{"formula": "CoZr6As2 (10-10)", "sg": "P-62m", "case": "no spin", "xc": "DFT-r2SCAN", "WF [eV]": 3.8}
{"formula": "Sc2Si", "sg": "Pnma", "case": "(112) surface", "xc": "r2SCAN+rVV10", "WF [eV]": 3.6}